Calculated properties

monoclinic hafnium oxide (No. 14), interstitial N atom (N_i), net spin 0 μB at charge -1 and 1 μB at charge -2 by DD-r²SCAN (remark: a lower electronic state was found; one charge is never the lowest (negative U); one vibration describes it poorly; the host also self-traps holes; from an extrapolated curve; such barriers missed their lab check, and real ones can be far lower) => activation barrier for capture of a hole at charge -2, Marcus model 0.18 eV
the reaction CH2NH* → CH2* + NH* on Ni-terminated δ-Ni2Si(100) (axes b < a < c) by rev-vdW-DF2 (remark: not checked against measurements) => reaction energy with each species adsorbed separately 0.25 eV
solid Zr(C9H18NO)3(NMe2) (C9H18NO has SMILES CC(C)(C)N=C([O-])C(C)(C)C), molecular crystal, space group P21/c, 4 formula units per primitive cell, an ordered model of a disordered crystal by PBE0-D4//rev-vdW-DF2 (remark: the same calculation in rev-vdW-DF2 missed its lab check on differences between like compounds) => static energy of sublimation ΔE_sub, phonons and molecular vibrations excluded 124.1 kJ mol⁻¹, heat of sublimation at 298 K (approximated as static energy − 2RT) 119.1 kJ mol⁻¹, D4 dispersion correction to the static sublimation energy 152.4 kJ mol⁻¹
the aqueous cleavage of the Al-O bond of Al(OH)2(H2O)-OSi(OH)3 (a cluster model of a silicate of Al) by HCl, 3 further explicit waters, etchant at 1 mol/L, its parts already together, a path on which the metal first binds the new group by LC-ωPBE-D3(BJ)/SMD//B3LYP-D4 (remark: this method missed its lab check; includes the metal's uptake of water; the metal may hold too few waters; forms with a further bridge, which can be much lower, were left out) => Gibbs energy ΔG of the post-reactive complex relative to the reactants at infinite separation (25 °C) -10.6 kJ mol⁻¹